compound, space group, system, functional, remark, result
Ru2Al3, I4/mmm, "off-stoichiometric, +0.2 at.% Ru", RPBE + dilute-defect thermodynamics, the same calculation in r2SCAN missed its lab check on diffusion in compounds; a lower path may exist; uses lower magnetic states in which it wasn't relaxed, "apparent activation energy for diffusion parallel to c by the Al vacancy mechanism at 300 °C, formation and migration energies combined 3.12 eV; apparent activation energy for diffusion parallel to c by the Ru vacancy mechanism at 300 °C, formation and migration energies combined 8.97 eV; effective activation energy for diffusion along c via the Ru antisite-vacancy pair at 300 °C (formation + migration) 3.12 eV; effective activation energy for divacancy-mediated diffusion along the c axis at 300 °C (formation + migration) 5.75 eV; Q_eff (Al interstitial, ∥ c, 300 °C), formation plus migration 7.29 eV; Q_eff (Ru interstitial, ∥ c, 300 °C), formation plus migration 4.95 eV"
HfO2:Lu (6.25 cat%) in the monoclinic P21/c phase with compensating V_O on 1.56% of sites, -, "σ = 0, single SQS configuration, Hf30Lu2O63", HSE06, not checked against measurements, shortest lattice parameter of the pseudocubic cell 5.143 Å; intermediate pseudocubic lattice parameter 5.187 Å; longest pseudocubic axis 5.311 Å